DFT results

| formula | symmetry | system | theory | result |
|---|---|---|---|---|
| kappa-aluminum oxide | - | (0 1 0) face | r2SCAN | ΔE_ads(NH3) at a metal/metalloid cation site -2.14 eV |
| In4GeSb2Te | I-42m | - | r2SCAN+rVV10 | D_calc 5.59 g/cm3; energy above the convex hull of competing phases 6 meV/atom; E_coh per atom 3.03 eV per atom |